Simulation summary

dissociation of Ta(CH3)3(NH3)Cl2* into Ta(CH3)3(NH2)Cl2* and H* on N-terminated ε-TaN(10-11)
functional: harmonic transition-state theory on rev-vdW-DF2
remark: this method missed its lab check on barriers; a bond is so stretched that an adsorbate may be little more than its pieces; a pose with a barely broken bond is lower; the barrier may be far too high, as the path may not begin at the reactant's lowest pose; only an estimate, as no saddle converged; further bonds break past the saddle
log10 of the backward rate constant in s⁻¹ (300 °C, per site at unit coverages): -2.6

wurtzite GaN with 16.7% In on the cation sublattice, (0001) film, biaxial strain ε = +2%, one Ga40In8N48 quasirandom cell, lowest-lying unconstrained +P to −P path found, 48 f.u.
functional: r2SCAN meta-GGA
remark: not checked against measurements
switching barrier: 101.6 meV per formula unit

unmodified nickel (111), ordered monolayer of the phosphonic acid C12H27O3P (R-PO(OH)2 → RPO3H* + ½ H2, R = dodecyl), surface density 4.81 molecules per nm², 1 in each cell
functional: r2SCAN+rVV10 on rev-vdW-DF2 geometries
remark: not checked against measurements
reaction energy per molecule (from the uncoated surface and the gas, negative if favourable): -2.79 eV
work function of the uncoated surface: 5.02 eV

AlN, Co substitutional on Al (CoAl), charge 0, spin 2, about Cs symmetry, nucleus: Al with 4 N at 1.89 to 1.90 Å, 3.11 Å from the atom with the most spin, mean of 2 alike
functional: HSE06 hybrid DFT
remark: the sign means little, as η is near 1
quadrupole coupling eQVzz/h of ²⁷Al: 1.34 MHz
field-gradient asymmetry η: 0.96

the reaction N2O* → NO* + N* on Mo(110) precovered with 2.3 (Cp) per nm², 1.75 nm² cell
functional: harmonic transition-state theory on r2SCAN+rVV10//rev-vdW-DF2
remark: the same calculation in rev-vdW-DF2 missed its lab check on clean surfaces' barriers; an adsorbed state may be short-lived; it may split as it lands
log10 of the forward rate constant in s⁻¹ (200 °C): 8.1
log10 of the forward rate constant in s⁻¹ (300 °C): 9.0
log10 of the forward rate constant in s⁻¹ (400 °C): 9.6

Si2Cl6 adsorbate on the Co/Si-terminated CoSi(100) surface carrying 1.9 C2H5C5H4 per nm², periodic surface cell of 1.56 square nanometres
functional: RPBE//rev-vdW-DF2
remark: the same calculation in rev-vdW-DF2 missed its lab check on clean surfaces
adsorption energy (negative if bound): 0.66 eV

first intermediate in Ti–O bond rupture by aqueous HF2⁻ attack on a Ti(OH)3–OTi(OH)3 cluster representing TiO2, 6 further explicit waters, etchant at 1 mol/L, a path on which the metal first binds the new group; at this point: with the bond whole and a new group other than water on the metal
functional: ωB97M-V/SMD//B3LYP-D4
Ti-O Wiberg bond order (bond to the leaving group): 0.76
intrinsic atomic orbital charge on the central Ti: 1.42 e
intrinsic atomic orbital charge on the leaving O: -0.77 e
Ti-F Wiberg bond order (new bond): 0.65

Pb2ZrTiO6 [R3m], Sc substitutional on Zr (ScZr)
functional: r2SCAN meta-GGA
remark: this charge state isn't settled
distance from the Sc atom to its nearest neighbour, O (charge +1): 2.00 Å
displacement of the Sc atom from the lattice site (charge +1): 0.36 Å
distance from the Sc atom to its nearest neighbour, O (charge -1): 2.03 Å
displacement of the Sc atom from the lattice site (charge -1): 0.10 Å

low-density a-InGaZnO4 (ρ = 4.75 g/cm³), In atom (bonded to 3 O and 1 H; to 4 O without the defect; 1.87 Å from the defect) at an O vacancy with one H 4.3 Å away (charge +1; as H on metal; the missing O was bonded to 2 In and 1 Ga; the metals nearest to the vacant site are Ga at 1.9 Å, In at 2.4 Å, In at 2.9 Å, Zn at 3.3 Å and Zn at 4.0 Å)
functional: LAK on r2SCAN geometries
remark: such values missed their lab check, which had only other elements; a learned potential made the glass
quadrupole coupling C_Q of ¹¹⁵In: 321 MHz

amorphous form of In2O3, O atom (bonded to 4 In; 3.85 Å from the defect) at an O vacancy holding one H (charge -1; as H on metal; the missing O was bonded to 4 In; nearest metals In at 1.9 Å, In at 2.2 Å, In at 2.4 Å, In at 2.4 Å and In at 3.4 Å)
functional: LAK on r2SCAN geometries
remark: such values missed their lab check; a learned potential made the glass; it may ionize in a larger cell; metals trap two of the electrons, and in HSE06 such forms are almost never as stable as charge +1; includes a lasting rearrangement of the glass
quadrupole coupling C_Q of ¹⁷O: 2.91 MHz

TiSi [Pnma], Ar trapped at a vacancy of Si, Ar with 5 Ti and 2 Si neighbors
functional: r2SCAN meta-GGA
Bader charge of Ar: -0.33 e
Bader volume of Ar: 15.8 Å³

an O vacancy with added 2 H near the interface of SiO2 on 4H-SiC(11-20), 0.6 Å into the amorphous SiO2 from interface 1
functional: r2SCAN meta-GGA
remark: one site in one model; one charge is only metastable; the same calculation in HSE06 missed its lab check
transition level above valence band of 4H-SiC (-1/-2): 2.97 eV

rutile SnO2 [P42/mnm], Al on Sn's site next to Ta on Sn's site, charge +1, spin 1/2, about Cs symmetry, nucleus: Sn with 6 O at 2.03 to 2.25 Å, 2.25 Å from the atom with the most spin
functional: PBEsol on HSE06 geometries
net spin on the atom (in its Voronoi cell): -0.005 electrons

amorphous In-Zn-O with In:Zn = 1:3, Zn atom (bonded to 4 O; 3.85 Å from the defect) at an O vacancy (charge +2; the missing O was bonded to 3 In and 1 Zn; nearest metals In at 2.0 Å, Zn at 2.3 Å, In at 2.4 Å, In at 2.7 Å and In at 3.5 Å)
functional: HSE06 on r2SCAN geometries
remark: such values missed their lab check; a learned potential made the glass; includes a lasting rearrangement of the glass
quadrupole coupling C_Q of ⁶⁷Zn: 26.0 MHz

a bilayer of BiTeCl (Te-Bi-Cl from the bottom) on BiTeCl (Cl-Bi-Te from the bottom) in AcB CbA stacking, sites lettered from the bottom, anions in capitals
functional: DFT-LDA
remark: not checked against measurements
interlayer spacing between the facing atomic planes: 3.106 Å
interlayer shear mode of rigid layers: 12.9 cm-1
interlayer breathing mode of rigid layers: 27.3 cm-1

h-BN [P63/mmc], N on B's site next to O on N's site, at the measured lattice, charge 0, spin 1/2, about Cs symmetry, nucleus: B with 3 N at 1.46 to 1.48 Å, 2.49 Å from the atom with the most spin, mean of 2 alike
functional: HSE06 hybrid DFT
remark: in a test radical the isotropic part was over 25% off the all-electron value
isotropic ¹¹B hyperfine coupling a: 11.4 MHz
axial ¹¹B hyperfine coupling b (A∥ = a + 2b): 2.72 MHz

hydroxylated monoclinic HfO2(-111), with 2.3 terminal OH and 2.3 bridging OH per nm², surface Hf atom (bonded to 7 O; 1.8 Å below the adsorbate-free surface's top heavy atom) beside intact adsorbed TaF5, coverage 0.76 per nm²
functional: PBEsol ΔSCF on r2SCAN+rVV10 geometries
remark: its lab check passed, but had no case like this; partly dissociated, with a bond stretched by over 18%; a bond of the surface opens; less sure for a transition metal in a compound
core-level Hf 4f7/2 binding-energy shift (relative to the substrate's own line): -0.01 eV

2H-phase MoS2 (P63/mmc) with 6.25% substitution of F for S (dopant density 2.3×10²¹ cm⁻³), bulk van der Waals crystal, ordered neutral dopants, lattice fixed at undoped-host r2SCAN+rVV10 values, m (Cs) site, without spin-orbit coupling
functional: HSE06 on r2SCAN+rVV10 geometries
remark: not checked against measurements; another form is close in energy, and other methods may prefer it
share of the conduction band edge on F: 1.6 %
spin splitting of the conduction band edge (minority minus majority): -0.026 eV

PtAl2 [Fm-3m], CaF2-type, uniaxial tensile stress along [111] superimposed on a fixed hydrostatic pressure of 8 GPa, other stresses relaxed, stress and strain measured from the pressurized state
functional: r2SCAN meta-GGA
transverse strain (along [1-10], at 1% tensile strain): -0.4 %
transverse strain (along [1-10], at 2.5% tensile strain): -0.9 %
transverse strain (along [1-10], at 5% tensile strain): -1.8 %
transverse strain (along [1-10], at 7.5% tensile strain): -2.7 %

HI adsorbed on the Ir(111) surface with 1.9 preadsorbed EtCp ligands per nm², periodic surface cell of 1.61 square nanometres
functional: RPBE//rev-vdW-DF2
remark: the same calculation in rev-vdW-DF2 missed its lab check on clean surfaces
adsorption energy (negative if bound): -0.08 eV

H interstitial near the Al2O3/In0.5Ga0.5As(110) interface, 0.3 Å into the amorphous Al2O3 from interface 2, the lower (110) face of In0.5Ga0.5As against Al2O3, bonded to 1 As at charge +1, bonded to 1 As at charge -1
functional: r2SCAN meta-GGA
remark: one site in one model; includes a wider rearrangement of the stack; the same calculation in HSE06 missed its lab check
effective correlation energy U (charge 0): 0.37 eV

amorphous In-Ga oxide (In:Ga = 1:5), Ga atom (bonded to 5 O at 1.87 to 1.96 Å), defect-free, quenched sample 3
functional: LAK on r2SCAN geometries
remark: such values missed their lab check; a learned potential made the glass
quadrupole coupling C_Q of ⁷¹Ga: -17.2 MHz

amorphous In-Ga-Zn oxide (In:Ga:Zn = 3:1:1), In atom (with a share of the trapped electrons; neighbours O at 2.15, 2.15, 2.21, 2.26 and 2.29 Å; nearest metal Ga at 3.02 Å; 2.08 Å from the defect) at an O vacancy (charge 0; the missing O was bonded to 4 In; nearest metals In at 1.8 Å, In at 2.1 Å, In at 2.4 Å, In at 2.6 Å and In at 3.8 Å)
functional: r2SCAN meta-GGA
remark: such values missed their lab check, which had only other elements; a learned potential made the glass
quadrupole coupling C_Q of ¹¹⁵In: 116 MHz
field-gradient asymmetry η: 0.34

hydroxylated wurtzite ZnO(0001), with 5.6 bridging OH per nm², reaction O-H* + Ti(OiPr)4 → O-Ti(OiPr)3* + iPrOH (first ligand exchange), 1.08 nm² cell
functional: r2SCAN+rVV10
remark: this method missed its lab check on barriers; crowded by its periodic images; the polar slab has an unscreened field
activation barrier (from the adsorbed state): 0.83 eV
transition-state energy (relative to the separated reactants): -1.91 eV
reverse barrier (from the adsorbed products): 0.19 eV

dimer-reconstructed (100) face of Si0.5Ge0.5 with OH bound to each dimer's silicon atom and H to its germanium partner, alternating sides along the row, etch step (*GeH)(*Si)2Si(OH) + H2O(g) + H2O(g) → (*GeH)(*Si)Si(OH)2 + *SiH + H2O(g) (H2O breaking the Si-Si back bond, with a second H2O as the proton's relay), initial d(Si–O) = 1.66 Å, d(Si–Si) = 2.35 and 2.36 Å, d(Si–Ge) = 2.47 Å at the reacting Si, 2.36 Å bond cleaved, 1.22 nm² supercell
functional: r2SCAN+rVV10
remark: not checked against measurements; one random arrangement of the alloy
co-adsorption energy of both molecules before reaction (negative if bound): -1.35 eV
reaction energy (from the separated reactants to the separated products): -0.63 eV
reaction energy (from the separated reactants to the adsorbed products, before desorption): -1.31 eV
desorption energy of the gaseous product: 0.68 eV

unmodified ruthenium (0001), ordered monolayer of the sulfonic acid C6H6O3S (R-SO3H → RSO3* + ½ H2, R = phenyl)
functional: r2SCAN+rVV10 on rev-vdW-DF2 geometries
remark: not checked against measurements; a small difference, which magnifies errors
reaction energy per added molecule (on going from 3.17 to 3.97 per nm², negative if favourable): -3.0 eV
reaction energy per added molecule (on going from 3.97 to 4.54 per nm², negative if favourable): -3.0 eV

bare monoclinic ZrO2(-111), ordered monolayer of the phosphonic acid C12H11O3P (R-PO(OH)2 → RPO3H* + H*, R = biphenyl-4-yl, H* on a surface anion), 4.51 molecules per nm², 2 per cell
functional: BEEF-vdW on rev-vdW-DF2 geometries
remark: not checked against measurements; a proton has passed between the heads, so the equation gives their average form
reaction energy per molecule (from the uncoated surface and the gas, negative if favourable): -2.11 eV

In-Ga-Zn oxide (amorphous, 1:3:6 metal atomic ratio), O atom (bonded to 1 Ga and 2 Zn; 3.49 Å from the defect) at an O vacancy holding two H (charge 0; as two H on metals; the missing O was bonded to 1 Ga and 3 Zn; nearest metals Ga at 1.6 Å, Zn at 2.1 Å, Zn at 2.2 Å, Zn at 2.7 Å and Zn at 3.4 Å)
functional: r2SCAN meta-GGA
remark: such values missed their lab check; a learned potential made the glass; the sign means little, as η is near 1
quadrupole coupling C_Q of ¹⁷O: -5.07 MHz
field-gradient asymmetry η: 0.98

β-Ga2O3 [C2/m], interstitial C, charge +1, spin 1/2, about C1 symmetry, nucleus: O with 1 C at 1.34 Å and 2 Ga at 1.93 to 2.05 Å, 1.34 Å from the atom with the most spin
functional: DD-PBE0 on HSE06 geometries
remark: this charge is never the stable one
isotropic ¹⁷O hyperfine coupling a: -5.58 MHz
axial ¹⁷O hyperfine coupling b (A∥ = a + 2b): -14.3 MHz
net spin on the atom (in its Voronoi cell): 0.077 electrons

diffusion of the interstitial H along the Σ5 (001) twist grain boundary in diamond-cubic Si, q = +1
functional: DFT (PBEsol)
remark: not checked against measurements; no finite-size charge correction
migration barrier (along [310]): 0.86 eV
migration barrier (along [-130]): 0.76 eV
migration barrier in the easiest direction minus the bulk's: 0.45 eV

amorphous As2Se3 network, reaction As-As + HF → As-F + H-As of one molecule with one As-As bond, single As–As bond (2.55 Å) chosen for a low TS energy, attacked As with 2 Se and 1 As neighbours, leaving As with 2 Se and 1 As neighbours at angles of 101° and 103° to the bond
functional: rev-vdW-DF2 on r2SCAN+rVV10 geometries
remark: barely checked against measurements; a learned potential made the glass; other bonds change too; probably about 0.2 eV too low, to judge by coupled cluster on molecules; the highest of 3 saddles
transition-state energy (relative to the free gas and the empty glass): 0.73 eV
activation barrier (from the molecule's lowest state beside the bond): 1.13 eV

wurtzite AlN with Be on 12.5% of the cation sites and Ti on 12.5% of the cation sites, stress-free, one quasi-random Al36Be6Ti6N48 cell, uniform polarization reversal through the layered hexagonal structure
functional: DFT-LDA
remark: the same calculation in r2SCAN+rVV10 missed its lab check; real films switch at far lower fields
intrinsic coercive field from the path's steepest slope (forward): 15.1 MV/cm
intrinsic coercive field from the path's steepest slope (backward): 15.8 MV/cm